DFT results

With r2SCAN+rVV10//rev-vdW-DF2, we obtain for Si2H6* ⟶ SiH3SiH2* + H* on a 15.8 nm⁻² Si-precovered, Si-terminated PtSi(011) surface (b < a < c) (1.58 nm² cell) (remark: not checked against measurements; the surface itself rearranges; the layer rearranges into a lower form than its reference; an adsorbed state may be short-lived; the search may have missed a lower arrangement of the layer) a reaction energy E_rxn, non-interacting separate adsorbates of -1.29 eV.
With r2SCAN+rVV10//rev-vdW-DF2, we obtain for the reaction Ru(chd)(CO)3* → Ru(chd)(CO)2* + CO* on Al/Ru-terminated RuAl(110) (chd: 1,3-cyclohexadiene) (remark: this method puts whole depositions too far uphill; the slab's lower magnetic state isn't used) a reaction energy E_rxn, non-interacting separate adsorbates of -0.52 eV.
With PBE0-D3(BJ) on r2SCAN+rVV10 geometries, we obtain for the reaction La-O + CH3OH → La-OCH3 + H-O of one molecule with one La-O bond in a-La2O3 (at one 2.41 Å bond picked as typical, with the attacked La bonded to 6 O, and the leaving O to 4 La at angles of 95°, 98° and 110° to the bond) (remark: the same calculation in r2SCAN+rVV10 missed its lab check on reaction energies; a learned potential made the glass; other bonds change too; the search is unsure in glasses with a metal; the molecule falls apart with no barrier; the attacked bond doesn't fully break; the search may have missed a lower form) a ΔrE relative to the infinitely separated molecule and glass, negative if exoergic of 0.63 eV.
With rev-vdW-DF2//r2SCAN+rVV10, we obtain for the etch step *GaCl2 + HCl(g) → *GaCl2-Cl + H (on 1 O), where Cl is shared with Ga (HCl splitting its H-Cl bond; once the site has reacted with 2 HCl) on bare (010) surface of β-Ga2O3 (1.37 nm² cell) (remark: not checked against measurements; other bonds change too; the surface is metastable, as it has a lower form) a ΔE (separated reactants → product) of -1.67 eV.
Calculations on the reaction Al(MeCp)I2* → Al(MeCp)I* + I* on Al-terminated D023-ZrAl3(110) with r2SCAN+rVV10//rev-vdW-DF2 (remark: this method puts whole depositions too far uphill) yield a reaction energy E_rxn, non-interacting separate adsorbates of -0.33 eV.
Calculations on the etch step (*Si)2SiCl2 + F(g) → (*Si)SiCl2F + *Si• (F• breaking the Si-Si back bond; once the site has reacted with 1 Cl2) on Si(111), with one Cl on each top Si atom (1.15 nm² cell) with RPBE//r2SCAN+rVV10 (remark: not checked against measurements; an adsorbed atom starts beneath the surface; includes the strain of a crowded layer) yield a reaction energy relative to the separated reactants, at the most favorable site found of -4.75 eV.
Calculations on the reaction cyclo[CCH2CHCHCHCH2CH2CH]* → cyclo[CCHCH2CH2CHCHCHCH]* + H* on Al/Cu-terminated θ-CuAl2(101) with r2SCAN+rVV10//rev-vdW-DF2 (remark: not checked against measurements) yield a reaction energy E_rxn, non-interacting separate adsorbates of 0.21 eV.
Calculations on the reaction Br* + H* → HBr (ligand's removal by adsorbed hydrogen; following HBr → Br* + H*) on bare Al(111) (1.10 nm² cell) with rev-vdW-DF2//r2SCAN+rVV10 (remark: not checked against measurements) yield a reaction energy ΔEr to the isolated products of 1.24 eV, a ΔE_rxn (adsorbed products, before desorption) of 1.01 eV and a desorption energy of the volatile product of 0.23 eV.
With r2SCAN+rVV10//rev-vdW-DF2, we obtain for the surface reaction CH3C(O)2CHC(O)O_ads → CH3C(O)2CHCO_ads + O_ads on single-crystal Rh(100) (remark: not checked against measurements) a reaction energy E_rxn, non-interacting separate adsorbates of -0.20 eV.
With r2SCAN on r2SCAN+rVV10 geometries, we obtain for the reaction Hf-O + NH3 → Hf-NH2 + H-O of one molecule with one Hf-O bond in a-Hf2Si2O5N2 (at one 1.96 Å bond picked for a low product, with the attacked Hf bonded to 6 O, and the leaving O to 2 Hf at an angle of 147° to the bond) (remark: the same calculation in r2SCAN+rVV10 missed its lab check on reaction energies; a learned potential made the glass; other bonds change too; the search is unsure in glasses with a metal; the attacked bond doesn't fully break) a ΔrE relative to the infinitely separated molecule and glass, negative if exoergic of -1.25 eV.
Calculations on the etch step (*O)3Si(OH) + HF(g) + NH3(g) → (*O)3SiF + H2O(g) + NH3(g) (HF replacing OH, with NH3 as the proton's relay) on trimethylsilylated amorphous SiO2 (2.1 OSi(CH3)3 nm⁻², 2.1 OH nm⁻²) (at the Si that starts bonded to O at 1.60, O at 1.61, O at 1.62 and O at 1.65 Å, whose 1.62 Å bond breaks, 1.45 nm² cell) with HSE06-D3(BJ)//r2SCAN+rVV10 with a ωB97M-V cluster correction (remark: not checked against measurements; one patch of a glass that a learned potential made; one site of one small amorphous model) yield a reaction energy from separated reactants to separated products of -0.09 eV, an energy of reaction from infinitely separated reactants to surface-bound products prior to desorption of -1.21 eV and a ΔE_des for removal of both gas-phase products of 1.13 eV.
With ωB97M-V//r2SCAN+rVV10, we obtain for the ligand transfer F* + NbCl5 → Cl* + NbFCl4, which hands Cl to a top Al atom (originally bonded to 5 F) on surface site with coordination number 5 on α-AlF3(01-12) (1.92 nm² cell) (remark: not checked against measurements; the ligand ends on another atom) a reaction energy from the separated reactants to the separated products of 0.03 eV.